Calculated properties

formula, case, theory, remark, "ordinary component of the high-frequency dielectric tensor, E ⊥ c", high-frequency relative permittivity ε∞ along c
yttrium-doped wurtzite AlN (16.7% of cation sites), "(0001) film, in-plane biaxial strain +3%, a single quasi-random Al40Y8N48 configuration", r2SCAN+rVV10, this method missed its lab check, 4.78, 4.89
Zn/Si co-substituted wurtzite AlN with cation-site fractions of 12.5% Zn and 12.5% Si, "stress-free, Al36Zn6Si6N48 SQS supercell, one configuration", r2SCAN+rVV10, this method missed its lab check, 4.41, 4.61